Calculated properties

[r²SCAN molecular dynamics] initially bare amorphous HfO2, then with 10.0 HCl per nm² added, recoil ejection of HCl from the surface, 1.19 nm² cell at 0 K, HCl (no covalent bonds to the surface, Cl 1.31 Å under the highest atom) kicked as a whole along the outward normal (remark: not checked against measurements; a learned potential made the glass): outward kinetic energy left to the HCl once it has escaped (estimated after a recoil of 0.4378 eV) = 0.06 eV, outward kinetic energy left to the HCl once it has escaped (estimated after a recoil of 0.5059 eV) = 0.14 eV, outward kinetic energy left to the HCl once it has escaped (estimated after a recoil of 0.8432 eV) = 0.48 eV